With DFT-r2SCAN, we obtain for Nb₄AuGaC₂ in No. 187 a PDOS(EF) of niobium 4d orbitals per eV per atom of Nb of 0.58, a PDOS(EF) of gold 5d orbitals per eV per atom of Au of 0.14, a PDOS(EF) of gallium 4s orbitals per eV per atom of Ga of 0.004, a PDOS(EF) of gallium 4p orbitals per eV per atom of Ga of 0.089 and a PDOS(EF) of carbon 2p orbitals per eV per atom of C of 0.045.
With r²SCAN+rVV10, we obtain for KLiUSe₃ in No. 63 a PDOS(EF) of uranium 6d orbitals per eV per atom of U of 0.085, a PDOS(EF) of uranium 5f orbitals per eV per atom of U of 1.70 and a PDOS(EF) of selenium 4p orbitals per eV per atom of Se of 0.068.
Calculations on BaCaGe₂ in No. 62 with DFT-r2SCAN yield a PDOS(EF) of barium 5d orbitals per eV per atom of Ba of 0.25, a PDOS(EF) of calcium 3d orbitals per eV per atom of Ca of 0.27, a PDOS(EF) of germanium 4s orbitals per eV per atom of Ge of 0.016 and a PDOS(EF) of germanium 4p orbitals per eV per atom of Ge of 0.15.
Calculations on SrIr₂Ga₉ in No. 191 with DFT-r2SCAN yield a PDOS(EF) of strontium 4d orbitals per eV per atom of Sr of 0.14, a PDOS(EF) of iridium 5d orbitals per eV per atom of Ir of 0.13, a PDOS(EF) of gallium 4s orbitals per eV per atom of Ga of 0.019 and a PDOS(EF) of gallium 4p orbitals per eV per atom of Ga of 0.12.
Calculations on CaPd₂In₄ in No. 62 with DFT-r2SCAN yield a PDOS(EF) of calcium 3d orbitals per eV per atom of Ca of 0.38, a PDOS(EF) of palladium 4d orbitals per eV per atom of Pd of 0.18, a PDOS(EF) of indium 5s orbitals per eV per atom of In of 0.081 and a PDOS(EF) of indium 5p orbitals per eV per atom of In of 0.40.
With DFT-r2SCAN, we obtain for YSc₄Se₅ in No. 71 a PDOS(EF) of yttrium 4d orbitals per eV per atom of Y of 0.70, a PDOS(EF) of scandium 3d orbitals per eV per atom of Sc of 1.10 and a PDOS(EF) of selenium 4p orbitals per eV per atom of Se of 0.069.
Calculations on Lu2FeAl4Ge2 in I4/mmm with DFT-r2SCAN yield a PDOS(EF) of lutetium 5d orbitals per eV per atom of Lu of 0.51, a PDOS(EF) of lutetium 4f orbitals per eV per atom of Lu of 0.003, a PDOS(EF) of iron 3d orbitals per eV per atom of Fe of 0.72, a PDOS(EF) of aluminum 3p orbitals per eV per atom of Al of 0.24, a PDOS(EF) of germanium 4s orbitals per eV per atom of Ge of 0.009 and a PDOS(EF) of germanium 4p orbitals per eV per atom of Ge of 0.18.
With DFT-r2SCAN, we obtain for Sc2Pt2Au in P4/mbm a PDOS(EF) of scandium 3d orbitals per eV per atom of Sc of 0.90, a PDOS(EF) of platinum 5d orbitals per eV per atom of Pt of 0.16 and a PDOS(EF) of gold 5d orbitals per eV per atom of Au of 0.062.
Calculations on K₂Mo₃As₃ in No. 187 with r²SCAN+rVV10 yield a PDOS(EF) of molybdenum 4d orbitals per eV per atom of Mo of 0.56, a PDOS(EF) of arsenic 4s orbitals per eV per atom of As of 0.008 and a PDOS(EF) of arsenic 4p orbitals per eV per atom of As of 0.33.
With r²SCAN+rVV10, we obtain for Ba₂PtBi₅ in No. 107 a PDOS(EF) of barium 5d orbitals per eV per atom of Ba of 0.25, a PDOS(EF) of platinum 5d orbitals per eV per atom of Pt of 0.18, a PDOS(EF) of bismuth 6s orbitals per eV per atom of Bi of 0.028 and a PDOS(EF) of bismuth 6p orbitals per eV per atom of Bi of 0.41.
Calculations on BaZnIn in No. 187 with DFT-r2SCAN yield a PDOS(EF) of barium 5d orbitals per eV per atom of Ba of 0.51, a PDOS(EF) of zinc 3d orbitals per eV per atom of Zn of 0.007, a PDOS(EF) of indium 5s orbitals per eV per atom of In of 0.013 and a PDOS(EF) of indium 5p orbitals per eV per atom of In of 0.72.
Calculations on RhCu3 in Cmmm with DFT-r2SCAN yield a PDOS(EF) of rhodium 4d orbitals per eV per atom of Rh of 1.44 and a PDOS(EF) of copper 3d orbitals per eV per atom of Cu of 0.21.
With DFT-r2SCAN, we obtain for Ca₂PdPt₃Ga₄ in No. 115 a PDOS(EF) of calcium 3d orbitals per eV per atom of Ca of 0.40, a PDOS(EF) of palladium 4d orbitals per eV per atom of Pd of 0.29, a PDOS(EF) of platinum 5d orbitals per eV per atom of Pt of 0.28, a PDOS(EF) of gallium 4s orbitals per eV per atom of Ga of 0.066 and a PDOS(EF) of gallium 4p orbitals per eV per atom of Ga of 0.51.
With DFT-r2SCAN, we obtain for Ti₂Ta₃B₆ in No. 65 a PDOS(EF) of titanium 3d orbitals per eV per atom of Ti of 0.46, a PDOS(EF) of tantalum 5d orbitals per eV per atom of Ta of 0.33 and a PDOS(EF) of boron 2p orbitals per eV per atom of B of 0.048.
Calculations on Sr₂Mg₃Au₂ in No. 12 with DFT-r2SCAN yield a PDOS(EF) of strontium 4d orbitals per eV per atom of Sr of 0.66 and a PDOS(EF) of gold 5d orbitals per eV per atom of Au of 0.038.
Calculations on Cd₂PtPuO₆ in No. 12 with r²SCAN+U yield a PDOS(EF) of cadmium 4d orbitals per eV per atom of Cd of 0.009, a PDOS(EF) of platinum 5d orbitals per eV per atom of Pt of 1.00, a PDOS(EF) of plutonium 6d orbitals per eV per atom of Pu of 0.023, a PDOS(EF) of plutonium 5f orbitals per eV per atom of Pu of 0.32 and a PDOS(EF) of oxygen 2p orbitals per eV per atom of O of 0.15.
Calculations on VMo2O6 in P42/mnm with r²SCAN+U yield a PDOS(EF) of vanadium 3d orbitals per eV per atom of V of 0.51, a PDOS(EF) of molybdenum 4d orbitals per eV per atom of Mo of 0.40 and a PDOS(EF) of oxygen 2p orbitals per eV per atom of O of 0.071.
With DFT-r2SCAN, we obtain for YPt₃P in No. 107 a PDOS(EF) of yttrium 4d orbitals per eV per atom of Y of 0.31, a PDOS(EF) of platinum 5d orbitals per eV per atom of Pt of 0.28 and a PDOS(EF) of phosphorus 3p orbitals per eV per atom of P of 0.31.
Calculations on Ca₂Mg₂Zn in No. 166 with DFT-r2SCAN yield a PDOS(EF) of calcium 3d orbitals per eV per atom of Ca of 0.72 and a PDOS(EF) of zinc 3d orbitals per eV per atom of Zn of 0.005.
Calculations on EuFe₂B₆ in No. 71 with DFT-r2SCAN yield a PDOS(EF) of europium 5d orbitals per eV per atom of Eu of 0.079, a PDOS(EF) of europium 4f orbitals per eV per atom of Eu of 0.62, a PDOS(EF) of iron 3d orbitals per eV per atom of Fe of 0.49 and a PDOS(EF) of boron 2p orbitals per eV per atom of B of 0.087.
Calculations on La₂ScMg₃ in No. 123 with DFT-r2SCAN yield a PDOS(EF) of lanthanum 5d orbitals per eV per atom of La of 1.40, a PDOS(EF) of lanthanum 4f orbitals per eV per atom of La of 0.13 and a PDOS(EF) of scandium 3d orbitals per eV per atom of Sc of 0.91.
Calculations on Pt3GeBi5 in P31m with r²SCAN+rVV10 yield a PDOS(EF) of platinum 5d orbitals per eV per atom of Pt of 0.21, a PDOS(EF) of germanium 4s orbitals per eV per atom of Ge of 0.024, a PDOS(EF) of germanium 4p orbitals per eV per atom of Ge of 0.45, a PDOS(EF) of bismuth 6s orbitals per eV per atom of Bi of 0.036 and a PDOS(EF) of bismuth 6p orbitals per eV per atom of Bi of 0.42.
With DFT-r2SCAN, we obtain for AlAm₃O₅ in No. 140 a PDOS(EF) of aluminum 3p orbitals per eV per atom of Al of 0.003, a PDOS(EF) of americium 6d orbitals per eV per atom of Am of 0.023, a PDOS(EF) of americium 5f orbitals per eV per atom of Am of 1.73 and a PDOS(EF) of oxygen 2p orbitals per eV per atom of O of 0.087.
Calculations on MgIrZn2 in Fm-3m with DFT-r2SCAN yield a PDOS(EF) of iridium 5d orbitals per eV per atom of Ir of 0.55 and a PDOS(EF) of zinc 3d orbitals per eV per atom of Zn of 0.009.